DFT results

Crystal & Space group & Functional & Calculated band gap [eV] \\
\hline
KBa$_2$Nb$_3$O$_{10}$ & Amm2 & hybrid DFT (HSE06) & 2.89 \\
HgMn$_2$O$_4$ & I4$_1$/amd & DFT (r2SCAN) & 0.86 \\
TlCoS2 & R-3m & hybrid DFT (HSE06) & 0.00 \\
LiBeBi & F-43m & DFT (r2SCAN) & 0.80 \\
BeP$_2$O$_6$ & C2 & hybrid DFT (HSE06) & 8.13 \\
Cs$_3$Li$_3$As$_2$ & P-3m1 & hybrid DFT (HSE06) & 1.77 \\
Li$_2$CuSiO$_4$ & I-42m & DFT (r2SCAN) & 1.17 \\
KCo$_4$O$_8$ & I4/m & DFT (r2SCAN) & 0.00 \\
SrPdTeF & P4/nmm & DFT (r2SCAN) & 0.00 \\
KVF$_3$ & C222$_1$ & r²SCAN+U & 2.83 \\
Cs$_2$LiRhCl$_6$ & P-3m1 & hybrid DFT (HSE06) & 3.43 \\
NaGa(CO$_3$)(OH)$_2$ & Imma & DD-r²SCANH with spin-orbit coupling & 8.78 \\